Relaxed structures from a DFT study of As on Ga's site at the P core of the 90° Shockley partial in GaP (F-43m)

They can include metastable forms and reference structures, such as a clean host or a free molecule. Learned potentials proposed many of the starting structures, and made any amorphous part.

Carriers that the clean core traps (288 Ga and 288 P atoms, charge -2), relaxed in r2SCAN:
576
Lattice="18.8726 -18.9398 0.0166 21.1277 18.9398 -0.0294 0 0 15.4207" pbc="T T T"
P 19.641 -16.18 0.025
Ga 21.843 -15.385 0.022
P 15.072 -13.017 0.024
P 21.745 -13.024 0.014
Ga 17.301 -12.225 0.022
P 10.561 -9.862 0.027
P 17.275 -9.857 0.014
Ga 12.802 -9.052 0.007
Ga 19.505 -9.072 0.009
P 19.541 -6.708 0.006
Ga 28.324 -6.023 0.012
Ga 8.265 -5.878 0.022
Ga 15.1 -5.899 0.003
Ga 21.77 -5.915 0
P 28.365 -3.704 -0.001
P 34.792 -3.588 0.041
P 8.177 -3.517 0.02
Ga 3.655 -2.757 0.023
Ga 17.497 -2.753 -0.001
P 17.834 -0.404 -0.002
P 36.679 -0.408 0.005
Ga 1.058 0.394 0.031
P 34.07 2.716 0.023
P 20.344 2.76 -0.008
P 13.819 2.889 -0.009
Ga 16.01 3.614 -0.003
Ga 22.591 3.554 -0.012
Ga 36.289 3.552 0.01
P 29.445 5.841 0.024
P 22.691 5.918 -0.005
P 16.076 5.957 0.002
Ga 18.282 6.73 -0.005
Ga 24.936 6.692 -0.002
Ga 31.685 6.677 0.013
P 18.295 9.083 0.001
P 24.961 9.063 -0.001
Ga 13.872 9.839 0.019
Ga 20.506 9.872 -0.005
Ga 27.198 9.857 0.011
P 20.462 12.231 -0.003
P 27.167 12.229 -0.001
Ga 16.022 13.004 0.011
Ga 22.677 13.02 -0.006
P 22.567 15.379 -0.01
Ga 18.094 16.173 0.002
Ga 30.536 -2.863 0.118
P 30.197 -0.598 0.11
P 3.307 -0.402 0.078
Ga 34.404 0.335 0.09
Ga 7.597 0.39 0.055
Ga 29.448 3.433 0.06
P 13.835 12.183 0.054
Ga 13.39 0.591 0.232
Ga 11.168 0.586 1.295
P 11.772 -3.428 1.792
Ga 23.409 0.393 1.849
P 10.558 2.832 1.827
P 18.429 -13.015 1.946
P 25.045 -12.984 1.916
Ga 20.644 -12.229 1.94
P 13.912 -9.865 1.941
P 20.609 -9.867 1.935
P 27.221 -9.861 1.911
Ga 16.154 -9.068 1.943
Ga 22.822 -9.074 1.931
Ga 29.445 -9.131 1.925
P 29.432 -6.803 1.924
P 16.194 -6.694 1.944
P 22.846 -6.718 1.928
P 9.451 -6.633 1.944
Ga 18.441 -5.912 1.935
Ga 25.062 -5.943 1.92
Ga 11.71 -5.815 1.879
P 25.15 -3.588 1.914
P 18.569 -3.548 1.937
Ga 27.364 -2.821 1.907
Ga 14.124 -2.696 1.904
Ga 20.819 -2.748 1.92
P 27.669 -0.472 1.902
P 21.137 -0.395 1.907
Ga 16.835 0.399 1.948
Ga 37.764 0.399 1.921
P 4.075 2.761 1.931
P 17.047 2.764 1.923
P 23.708 2.75 1.905
Ga 26.002 3.499 1.904
Ga 6.244 3.609 1.895
Ga 19.263 3.559 1.922
Ga 12.721 3.674 1.897
P 32.803 5.833 1.935
P 19.364 5.922 1.922
P 26.065 5.882 1.918
P 12.768 6.001 1.921
Ga 8.372 6.742 1.874
Ga 14.981 6.73 1.928
Ga 21.587 6.715 1.921
P 14.983 9.072 1.939
P 21.615 9.08 1.924
P 28.34 9.054 1.937
Ga 17.184 9.864 1.928
Ga 23.843 9.87 1.924
P 17.14 12.215 1.929
P 23.812 12.237 1.924
Ga 19.339 13.014 1.924
Ga 26.041 13.043 1.928
P 19.229 15.368 1.918
Ga 21.421 16.169 1.916
P 21.123 18.53 1.919
P 16.323 -16.174 1.956
Ga 18.534 -15.376 1.954
Ga 13.915 -12.255 1.953
Ga 9.442 -9.032 1.957
Ga 31.608 -5.96 2.002
P 4.826 -3.531 1.957
Ga 7.058 -2.685 1.986
Ga 33.727 -2.711 1.972
P 14.638 -0.381 1.976
P 33.24 -0.432 1.96
Ga 4.454 0.405 1.99
P 30.533 2.623 2.033
Ga 32.862 3.415 1.96
Ga 28.325 6.655 1.954
P 31.573 -3.618 2.071
P 6.741 -0.329 2.106
Ga 29.987 0.288 2.217
P 11.319 -0.348 3.523
Ga 26.572 0.362 3.745
Ga 34.477 0.361 3.731
Ga 26.119 -9.111 3.843
P 26.116 -6.774 3.846
P 12.812 -6.632 3.839
Ga 28.337 -6.081 3.846
P 28.331 -3.768 3.823
P 21.885 -3.558 3.849
Ga 24.113 -2.771 3.837
Ga 10.756 -2.641 3.772
P 24.363 -0.414 3.83
P 13.748 2.767 3.812
P 20.353 2.763 3.845
P 7.287 2.887 3.843
Ga 15.956 3.551 3.845
Ga 22.6 3.554 3.833
Ga 9.483 3.658 3.772
P 22.701 5.923 3.843
P 9.472 5.996 3.795
Ga 11.678 6.75 3.846
Ga 18.26 6.703 3.849
Ga 24.946 6.707 3.84
P 24.98 9.085 3.847
Ga 22.668 13.011 3.85
P 22.553 15.37 3.845
P 19.652 -16.176 3.88
Ga 21.855 -15.381 3.878
P 15.082 -13.015 3.876
P 21.749 -13.022 3.868
Ga 17.308 -12.225 3.872
Ga 23.952 -12.23 3.857
P 10.56 -9.869 3.88
P 17.281 -9.86 3.867
P 23.91 -9.878 3.855
Ga 19.509 -9.074 3.862
Ga 12.793 -9.028 3.86
P 19.544 -6.712 3.859
Ga 15.079 -5.872 3.869
Ga 21.768 -5.917 3.853
Ga 8.337 -5.773 3.877
P 34.835 -3.595 3.865
P 15.177 -3.502 3.875
P 8.359 -3.359 3.881
Ga 3.634 -2.766 3.874
Ga 17.469 -2.737 3.862
P 3.308 -0.406 3.875
P 17.822 -0.389 3.911
P 36.735 -0.404 3.86
Ga 1.079 0.401 3.86
Ga 13.53 0.389 3.886
Ga 20.076 0.405 3.86
P 27.083 2.695 3.861
P 34.092 2.726 3.871
Ga 29.428 3.423 3.947
Ga 36.307 3.558 3.852
P 29.436 5.832 3.906
P 16.048 5.912 3.852
Ga 31.684 6.668 3.86
P 11.669 9.082 3.85
P 18.283 9.061 3.85
Ga 13.881 9.84 3.866
Ga 20.495 9.859 3.851
Ga 27.222 9.895 3.855
P 13.855 12.179 3.885
P 20.455 12.219 3.851
P 27.221 12.287 3.85
Ga 16.041 12.998 3.859
Ga 18.129 16.176 3.851
Ga 30.454 -2.904 4.03
Ga 7.733 0.581 4.105
P 29.916 -0.608 4.575
Ga 9.951 0.577 5.167
P 27.835 -0.603 5.481
Ga 27.363 -2.906 5.735
P 33.505 -0.441 5.709
P 10.527 2.824 5.682
Ga 12.729 3.579 5.747
Ga 8.377 6.736 5.737
P 16.321 -16.173 5.814
Ga 18.537 -15.377 5.811
P 18.429 -13.014 5.803
P 25.045 -12.981 5.798
Ga 13.95 -12.216 5.799
Ga 20.646 -12.229 5.797
P 20.61 -9.867 5.792
P 27.225 -9.86 5.771
P 13.927 -9.84 5.786
Ga 16.167 -9.059 5.792
Ga 22.824 -9.074 5.781
Ga 29.44 -9.111 5.794
Ga 9.441 -9.033 5.804
P 29.435 -6.777 5.795
P 16.205 -6.694 5.784
P 22.848 -6.719 5.781
P 9.449 -6.635 5.803
Ga 25.068 -5.956 5.774
Ga 31.641 -6.021 5.839
Ga 18.448 -5.913 5.785
Ga 11.706 -5.817 5.785
P 4.803 -3.557 5.794
P 18.575 -3.552 5.78
P 25.145 -3.604 5.769
P 11.759 -3.425 5.782
Ga 20.821 -2.752 5.777
Ga 33.749 -2.806 5.785
Ga 7.02 -2.699 5.79
Ga 14.081 -2.675 5.824
P 21.133 -0.399 5.785
Ga 4.299 0.397 5.834
Ga 16.68 0.408 5.832
Ga 23.36 0.415 5.763
Ga 37.807 0.408 5.77
P 4.069 2.766 5.794
P 17.026 2.761 5.779
P 23.685 2.767 5.771
Ga 19.256 3.55 5.77
Ga 25.959 3.545 5.755
Ga 32.947 3.533 5.804
Ga 6.248 3.611 5.793
P 12.757 5.934 5.759
P 19.359 5.916 5.776
P 26.049 5.914 5.777
P 32.848 5.907 5.79
Ga 14.964 6.708 5.778
Ga 21.585 6.706 5.771
Ga 28.308 6.686 5.803
P 14.977 9.058 5.789
P 21.612 9.071 5.777
P 28.333 9.074 5.789
Ga 17.184 9.844 5.779
Ga 23.84 9.858 5.775
P 17.149 12.194 5.777
P 23.804 12.223 5.775
Ga 19.345 13.008 5.781
Ga 26.03 13.024 5.773
P 19.243 15.366 5.778
Ga 21.436 16.173 5.78
P 21.176 18.541 5.783
P 31.613 -3.684 5.895
P 6.487 -0.384 5.863
P 14.386 -0.323 5.943
P 30.708 2.686 5.899
Ga 31.336 0.381 6.163
P 9.798 -0.373 7.375
Ga 26.846 0.38 7.53
Ga 10.402 -2.666 7.621
P 24.532 -0.405 7.614
Ga 34.544 0.36 7.622
Ga 9.498 3.628 7.626
P 19.653 -16.175 7.742
Ga 21.853 -15.377 7.736
P 15.076 -13.012 7.733
P 21.755 -13.013 7.725
Ga 17.307 -12.222 7.731
Ga 23.951 -12.188 7.714
P 10.56 -9.858 7.736
P 17.278 -9.854 7.724
P 23.925 -9.838 7.71
Ga 12.801 -9.05 7.716
Ga 19.508 -9.069 7.719
Ga 26.142 -9.069 7.698
P 12.84 -6.671 7.693
P 19.544 -6.704 7.716
P 26.162 -6.717 7.704
Ga 28.382 -5.96 7.716
Ga 8.264 -5.877 7.732
Ga 15.098 -5.898 7.714
Ga 21.774 -5.913 7.709
P 28.445 -3.597 7.704
P 34.834 -3.637 7.709
P 8.176 -3.516 7.731
P 15.225 -3.538 7.708
P 21.896 -3.548 7.704
Ga 3.66 -2.759 7.739
Ga 17.493 -2.752 7.711
Ga 24.13 -2.753 7.687
P 17.828 -0.402 7.712
P 36.761 -0.418 7.701
Ga 20.058 0.408 7.697
P 27.118 2.73 7.656
P 34.091 2.712 7.732
P 7.338 2.775 7.7
P 20.339 2.764 7.704
P 13.819 2.888 7.701
Ga 16.009 3.615 7.706
Ga 22.585 3.561 7.698
Ga 36.313 3.561 7.719
P 22.687 5.923 7.705
P 29.437 5.861 7.729
P 9.467 5.968 7.659
P 16.076 5.958 7.708
Ga 11.678 6.715 7.684
Ga 18.282 6.729 7.706
Ga 24.931 6.699 7.708
Ga 31.683 6.684 7.714
P 11.671 9.051 7.692
P 18.295 9.082 7.711
P 24.958 9.068 7.71
Ga 13.88 9.821 7.723
Ga 20.507 9.868 7.707
Ga 27.195 9.861 7.717
P 20.465 12.227 7.71
P 27.166 12.232 7.708
Ga 16.049 12.958 7.704
Ga 22.68 13.016 7.708
P 22.573 15.376 7.708
Ga 18.127 16.153 7.706
P 3.325 -0.402 7.802
Ga 1.088 0.401 7.764
Ga 7.596 0.39 7.766
Ga 29.433 3.466 7.762
P 13.852 12.164 7.755
Ga 30.672 -2.891 7.886
Ga 13.39 0.59 7.943
P 31.28 -0.601 8.406
Ga 11.167 0.585 9.005
P 33.314 -0.592 9.396
P 11.772 -3.426 9.503
P 27.677 -0.462 9.517
P 10.558 2.83 9.537
P 25.045 -12.983 9.627
P 20.614 -9.863 9.644
P 27.22 -9.862 9.622
Ga 22.828 -9.068 9.64
Ga 29.441 -9.139 9.631
P 29.43 -6.809 9.634
P 22.856 -6.711 9.635
Ga 18.441 -5.912 9.645
Ga 25.075 -5.934 9.628
Ga 11.71 -5.813 9.589
P 25.165 -3.575 9.617
P 18.57 -3.546 9.646
Ga 33.751 -2.913 9.649
Ga 27.384 -2.822 9.621
Ga 14.123 -2.695 9.616
Ga 20.82 -2.746 9.629
P 21.145 -0.393 9.613
Ga 23.418 0.402 9.562
Ga 37.764 0.408 9.642
P 4.078 2.762 9.646
P 17.046 2.767 9.635
P 23.706 2.757 9.613
Ga 32.84 3.422 9.648
Ga 25.994 3.509 9.618
Ga 6.246 3.61 9.607
Ga 19.262 3.562 9.636
Ga 12.721 3.671 9.607
P 32.795 5.835 9.637
P 19.363 5.925 9.636
P 26.062 5.889 9.628
P 12.768 5.997 9.63
Ga 8.372 6.741 9.583
Ga 14.983 6.723 9.638
Ga 21.586 6.716 9.636
P 14.985 9.064 9.65
P 21.615 9.08 9.639
P 28.337 9.065 9.645
Ga 17.187 9.855 9.642
Ga 23.843 9.869 9.639
P 17.144 12.207 9.647
P 23.812 12.236 9.639
Ga 19.343 13.005 9.639
Ga 26.042 13.041 9.642
P 19.232 15.362 9.637
Ga 21.425 16.167 9.632
P 21.12 18.53 9.64
P 16.331 -16.171 9.668
Ga 18.545 -15.372 9.667
P 18.431 -13.012 9.657
Ga 13.913 -12.256 9.66
Ga 20.648 -12.225 9.651
P 13.91 -9.866 9.651
Ga 16.154 -9.069 9.653
Ga 9.442 -9.028 9.666
P 16.194 -6.695 9.653
P 9.451 -6.63 9.654
Ga 31.629 -6.059 9.727
P 4.828 -3.533 9.673
Ga 7.059 -2.686 9.7
P 14.637 -0.38 9.688
Ga 4.461 0.406 9.712
Ga 16.833 0.402 9.662
P 30.488 2.652 9.739
Ga 28.317 6.671 9.663
P 31.591 -3.729 9.833
P 6.745 -0.33 9.822
Ga 29.839 0.353 9.984
P 11.318 -0.348 11.234
Ga 26.627 0.35 11.449
P 12.813 -6.631 11.549
P 28.328 -3.769 11.537
Ga 24.119 -2.767 11.545
Ga 10.757 -2.641 11.484
P 24.399 -0.411 11.524
P 36.607 -0.413 11.506
Ga 34.309 0.378 11.506
P 13.748 2.768 11.524
Ga 9.484 3.656 11.482
P 9.471 5.993 11.504
P 19.651 -16.177 11.594
Ga 21.856 -15.381 11.591
P 15.069 -13.025 11.584
P 21.747 -13.023 11.579
Ga 17.301 -12.232 11.581
Ga 23.95 -12.231 11.569
P 10.561 -9.865 11.588
P 17.277 -9.865 11.576
P 23.908 -9.879 11.566
Ga 19.506 -9.077 11.571
Ga 26.116 -9.112 11.554
Ga 12.794 -9.026 11.571
P 26.113 -6.773 11.556
P 19.544 -6.713 11.567
Ga 28.334 -6.085 11.559
Ga 15.08 -5.871 11.579
Ga 21.77 -5.916 11.56
Ga 8.338 -5.774 11.589
P 21.89 -3.556 11.553
P 34.822 -3.606 11.609
P 15.179 -3.501 11.585
P 8.36 -3.36 11.593
Ga 3.632 -2.766 11.589
Ga 17.471 -2.736 11.572
P 3.3 -0.407 11.59
P 17.828 -0.388 11.621
Ga 1.066 0.398 11.583
Ga 13.529 0.389 11.598
Ga 20.086 0.404 11.571
P 27.086 2.698 11.565
P 34.053 2.734 11.561
P 20.356 2.763 11.557
P 7.288 2.885 11.554
Ga 36.297 3.546 11.555
Ga 15.956 3.551 11.558
Ga 22.604 3.551 11.551
P 16.048 5.913 11.566
P 22.703 5.92 11.556
P 29.429 5.861 11.612
Ga 11.676 6.744 11.555
Ga 18.259 6.705 11.565
Ga 24.949 6.703 11.558
Ga 31.683 6.674 11.572
P 11.666 9.075 11.558
P 18.281 9.064 11.57
P 24.981 9.081 11.561
Ga 13.885 9.81 11.586
Ga 20.494 9.859 11.567
Ga 27.222 9.894 11.57
P 13.862 12.14 11.621
P 20.452 12.22 11.569
P 27.222 12.285 11.563
Ga 16.038 12.979 11.582
Ga 22.666 13.01 11.564
P 22.55 15.37 11.562
Ga 18.112 16.169 11.558
Ga 30.452 -2.913 11.746
Ga 29.414 3.468 11.666
Ga 7.736 0.58 11.819
P 29.898 -0.605 12.175
Ga 9.954 0.578 12.88
P 27.842 -0.612 13.208
P 10.528 2.824 13.393
Ga 8.374 6.729 13.446
P 16.297 -16.178 13.519
Ga 18.521 -15.387 13.518
P 18.418 -13.022 13.512
P 25.041 -12.986 13.508
Ga 13.948 -12.216 13.513
Ga 20.637 -12.235 13.507
P 20.603 -9.872 13.501
P 27.218 -9.869 13.481
P 13.927 -9.84 13.496
Ga 16.167 -9.06 13.502
Ga 22.817 -9.08 13.491
Ga 29.434 -9.121 13.501
Ga 9.443 -9.035 13.517
P 29.417 -6.793 13.508
P 16.206 -6.694 13.493
P 22.839 -6.724 13.489
P 9.451 -6.637 13.514
Ga 25.056 -5.958 13.484
Ga 18.45 -5.913 13.494
Ga 11.707 -5.818 13.496
P 4.803 -3.559 13.505
P 18.579 -3.552 13.488
P 25.132 -3.605 13.477
P 11.761 -3.426 13.493
Ga 27.355 -2.92 13.464
Ga 20.827 -2.753 13.485
Ga 33.7 -2.806 13.528
Ga 7.02 -2.7 13.502
Ga 14.083 -2.675 13.535
P 21.154 -0.402 13.489
P 33.433 -0.446 13.486
Ga 4.298 0.395 13.543
Ga 16.684 0.407 13.542
Ga 23.392 0.403 13.479
Ga 37.695 0.394 13.474
P 4.069 2.763 13.505
P 17.028 2.761 13.49
P 23.694 2.758 13.484
Ga 19.257 3.548 13.482
Ga 25.972 3.526 13.481
Ga 32.922 3.54 13.526
Ga 6.247 3.608 13.503
Ga 12.729 3.58 13.459
P 12.757 5.935 13.471
P 19.36 5.914 13.488
P 26.055 5.901 13.491
P 32.847 5.912 13.498
Ga 14.965 6.706 13.496
Ga 21.586 6.704 13.484
Ga 28.31 6.685 13.528
P 14.976 9.053 13.515
P 21.613 9.069 13.489
P 28.334 9.073 13.504
Ga 17.178 9.854 13.498
Ga 23.841 9.856 13.488
P 17.137 12.208 13.51
P 23.804 12.221 13.487
Ga 19.334 13.018 13.494
Ga 26.031 13.022 13.485
P 19.221 15.379 13.494
Ga 21.417 16.178 13.488
P 21.103 18.54 13.474
Ga 31.62 -6.029 13.553
P 31.575 -3.702 13.613
P 6.487 -0.385 13.573
P 30.695 2.706 13.574
P 14.388 -0.322 13.653
Ga 31.261 0.392 13.791
P 9.799 -0.374 15.087
Ga 10.403 -2.667 15.332
P 24.541 -0.412 15.344
Ga 26.905 0.339 15.281
Ga 9.499 3.629 15.337
Ga 23.939 -12.203 15.423
P 23.905 -9.859 15.421
Ga 26.118 -9.1 15.408
P 26.116 -6.761 15.414
P 12.841 -6.672 15.403
P 21.893 -3.552 15.415
P 15.227 -3.538 15.418
Ga 24.125 -2.75 15.404
Ga 20.068 0.403 15.401
P 27.135 2.706 15.378
P 7.339 2.775 15.409
P 9.466 5.969 15.369
Ga 11.677 6.718 15.395
P 11.669 9.054 15.403
